DFT results

| compound | symmetry | method | formation energy [eV/atom] |
|---|---|---|---|
| rhombohedral Sr₁₂Pb₄Po₃Te₁₃ | R3m, No. 160 | r2SCAN+rVV10 | -1.60 |
| monoclinic Mg₄MnO₅ | P2/c, No. 13 | r2SCAN+U | -2.82 |
| hexagonal BaIrTe₃ | P6₃/mmc, No. 194 | r2SCAN meta-GGA | -0.76 |
| monoclinic Al₃O₄ | C2/m, No. 12 | r2SCAN meta-GGA | -3.08 |